First-principles data

Sc4CoAs (Pnma, No. 62) was studied in r2SCAN (remark: the magnetic order is undecided), where its net magnetization equals 0.19 μB/atom.
HfFeAl5 (P4/mmm, No. 123) was studied in r2SCAN, where its net magnetization equals 0.00 μB/atom.